First-principles data

Crystal & System & Method & Remark & Result \\
\hline
α-cristobalite SiO2(101) with 4.9 single silanols per nm² & reaction O-H* + SiH3(NSi2H6) → O-SiH3* + disilazane (first ligand exchange), 1.63 nm² cell & RPBE//r2SCAN+rVV10 & not checked against measurements & adsorption energy before reaction (negative if bound) 0.19 eV; reaction energy (from the separated reactants to the separated products) -0.40 eV; reaction energy (from the separated reactants to the adsorbed products, before desorption) -0.15 eV; desorption energy of the gaseous product -0.24 eV \\
4H-SiC(0001), with one H on each top Si atom & etch step (*C)2SiF2 + HF(g) → (*C)SiF3 + *CH (HF breaking the Si-C back bond; once the site has reacted with 1 HF), 0.98 nm² cell & rev-vdW-DF2//r2SCAN+rVV10 & not checked against measurements; on the hexagonally stacked one of this polytype's two terraces & adsorption energy before reaction (negative if bound) -0.19 eV \\
amorphous InGaZnO$_{4}$ with no adsorbates or capping groups & etch step Cl2(g) → Cl (on 1 O) + Cl (on 1 Zn) (Cl2 breaking its Cl-Cl bond), A$_{cell}$ = 1.16 nm² & rev-vdW-DF2//r2SCAN+rVV10 & not checked against measurements; one patch of a glass that a learned potential made & adsorption energy before reaction (negative if bound) -0.58 eV; reaction energy (from the separated reactants to the product) -1.09 eV \\
clean (10-10) surface of GaN & reaction SiMe3(NMe2) → SiMe3* + NMe2* (dissociative adsorption), in-plane supercell area 0.99 nm² & r2SCAN+rVV10 & not checked against measurements & adsorption energy before reaction (negative if bound) -1.74 eV; reaction energy (from the separated reactants to the product) -2.22 eV \\
unpassivated β-Si$_{3}$N$_{4}$ (0001) surface & etch step *NH + HCl(g) → Cl (on 1 Si) + *NH-H (HCl splitting its H-Cl bond; once the site has reacted with 1 HCl), A$_{cell}$ = 1.50 nm² & rev-vdW-DF2//r2SCAN+rVV10 & not checked against measurements; the surface is metastable, as it has a lower form & adsorption energy before reaction (negative if bound) -0.69 eV; reaction energy (from the separated reactants to the product) -1.93 eV \\
Si(100)-(2×1), with one H on each dimer atom & etch step (*Si)2(*SiH)SiH + HCl(g) → (*Si)2SiHCl + *SiH2 (HCl breaking the Si-Si dimer bond; biaxially strained by +2%), 1.23 nm² cell & HSE06-D3(BJ)//r2SCAN+rVV10 & not checked against measurements & adsorption energy before reaction (negative if bound) -0.16 eV; reaction energy (from the separated reactants to the product) -0.97 eV \\
bare Si$_{0.5}$Ge$_{0.5}$(001)-2×1 surface, epitaxially strained to silicon (−2.0%) & reaction SiH4(g) → SiH3* + H* (dissociative adsorption; SiH3 goes to the Si atom and H to the Ge atom) at the two atoms of one dimer (bare Si and bare Ge), in-plane supercell area 2.36 nm² & rev-vdW-DF2//r2SCAN+rVV10 & not checked against measurements; one random arrangement of the alloy & adsorption energy before reaction (negative if bound) -0.28 eV; reaction energy (from the separated reactants to the product) -1.58 eV \\
hydroxylated beta-Ga$_{2}$O$_{3}$ (010) surface with 5.8 terminal and 5.8 bridging OH groups per square nanometre & reaction O-H* + TiCl4 → O-TiCl3* + HCl (first ligand exchange), in-plane supercell area 1.37 nm² & rev-vdW-DF2//r2SCAN+rVV10 & not checked against measurements & adsorption energy before reaction (negative if bound) -1.50 eV; reaction energy (from the separated reactants to the separated products, at the best site found) -1.06 eV \\
H-capped Ge(111) surface, one H per top-layer Ge atom & reaction Ge-H* + SiMe3(NMe2) → Ge-SiMe3* + HNMe2 (ligand exchange on a hydrogen-ended surface), in-plane supercell area 1.25 nm² & rev-vdW-DF2//r2SCAN+rVV10 & not checked against measurements & adsorption energy before reaction (negative if bound) -0.40 eV; reaction energy (from the separated reactants to the separated products) -0.07 eV; reaction energy (from the separated reactants to the adsorbed products, before desorption) -0.38 eV; desorption energy of the gaseous product 0.32 eV \\
β-ZrF4(100) with one added ZrF4 unit & ligand transfer F* + Al(CH3)3 → CH3* + AlF(CH3)2, which hands CH3 to the added Zr atom (originally bonded to 6 F), 1.54 nm² cell & RPBE//r2SCAN+rVV10 & not checked against measurements & adsorption energy before reaction (negative if bound) -0.30 eV; reaction energy (from the separated reactants to the adsorbed products, before desorption) -0.61 eV; reaction energy (from the separated reactants to the separated products, in the surface's lowest form found) 0.33 eV \\
amorphous Al$_{2}$O$_{3}$ surface bearing 7.2 OH per square nanometre & etch step HCl(g) → Cl (held as an anion, near the surface but with no covalent bond to it) + H (on 1 OH) (HCl splitting its H-Cl bond, starting over Al and O), 1.11 nm² slab cell & r2SCAN+rVV10 & not checked against measurements; one patch of a glass that a learned potential made; the surface is metastable, as it has a lower form & adsorption energy before reaction (negative if bound) -0.53 eV; reaction energy (from the separated reactants to the product) -1.33 eV \\
(110) face of rutile TiO$_{2}$ without adsorbates & etch step Cl2(g) → Cl (on 1 O) + Cl (on 1 Ti) (Cl2 breaking its Cl-Cl bond), 1.15 nm² slab cell & rev-vdW-DF2//r2SCAN+rVV10 & not checked against measurements; sensitive to the slab's thickness & adsorption energy before reaction (negative if bound) -0.47 eV; reaction energy (from the separated reactants to the product) -0.56 eV \\
fluorinated (-111) facet of m-HfO$_{2}$ carrying 18.3 F per square nanometre & ligand transfer F* + GaCl3 → Cl* + GaFCl2, which hands Cl to a top Hf atom (originally bonded to 5 F and 3 O), 1.31 nm² slab cell & ωB97M-V//r2SCAN+rVV10 & not checked against measurements; the starting site has a lower form; the surface is metastable, as it has a lower form & adsorption energy before reaction (negative if bound) -1.04 eV \\